Simulation summary

Within binary-encounter-Bethe (BEB) theory on G0W0 levels//ωB97X-D3(BJ), gaseous Zn(NH2) (name: amidozinc) (remark: not checked against measurements) is found to have a total ionization cross section at an incident electron energy of 8 eV of 0.00681 Å², a total ionization cross section at an incident electron energy of 10 eV of 0.339 Å², a total ionization cross section at an incident electron energy of 12 eV of 0.836 Å², a total ionization cross section at an incident electron energy of 15 eV of 1.59 Å², a total ionization cross section at an incident electron energy of 20 eV of 2.79 Å² and a total ionization cross section at an incident electron energy of 30 eV of 4.45 Å².
Within binary-encounter-Bethe (BEB) theory on G0W0 levels//ωB97X-D3(BJ), gaseous TaO (name: tantalum monoxide) (remark: not checked against measurements) is found to have a total ionization cross section at an incident electron energy of 8 eV of 0.0506 Å², a total ionization cross section at an incident electron energy of 10 eV of 0.851 Å², a total ionization cross section at an incident electron energy of 12 eV of 1.65 Å², a total ionization cross section at an incident electron energy of 15 eV of 2.92 Å², a total ionization cross section at an incident electron energy of 20 eV of 4.61 Å² and a total ionization cross section at an incident electron energy of 30 eV of 6.37 Å².
gaseous Co(CO)2(NO)(NMe3) (name: dicarbonyl(nitrosyl)(trimethylamine)cobalt) was studied in binary-encounter-Bethe (BEB) theory on G0W0 levels//ωB97X-D3(BJ) (remark: not checked against measurements; spin-contaminated), where its total ionization cross section at an incident electron energy of 8 eV equals 0.0923 Å², its total ionization cross section at an incident electron energy of 10 eV equals 0.730 Å², its total ionization cross section at an incident electron energy of 12 eV equals 1.51 Å², its total ionization cross section at an incident electron energy of 15 eV equals 2.89 Å², its total ionization cross section at an incident electron energy of 20 eV equals 7.39 Å² and its total ionization cross section at an incident electron energy of 30 eV equals 15.0 Å².
Within binary-encounter-Bethe (BEB) theory on Hartree-Fock orbitals with an ωB97M-V threshold, gaseous IrCp(CO)(thf) (name: carbonyl(cyclopentadienyl)(tetrahydrofuran)iridium) (remark: not checked against measurements) is found to have a total ionization cross section at an incident electron energy of 8 eV of 0.685 Å², a total ionization cross section at an incident electron energy of 10 eV of 1.61 Å², a total ionization cross section at an incident electron energy of 12 eV of 3.16 Å², a total ionization cross section at an incident electron energy of 15 eV of 5.79 Å², a total ionization cross section at an incident electron energy of 20 eV of 11.7 Å² and a total ionization cross section at an incident electron energy of 30 eV of 21.1 Å².